DFT results

C11H11N5O7 [Cc] was studied in r2SCAN+rVV10, where its occupation n_2p per C atom equals 2.6, its occupied C 2p band center relative to the valence band maximum equals -5.20 eV, its occupation n_1s per H atom equals 0.6, its occupied H 1s band center relative to the valence band maximum equals -5.83 eV, its occupation n_2p per O atom equals 4.4 and its occupied O 2p band center relative to the valence band maximum equals -3.59 eV.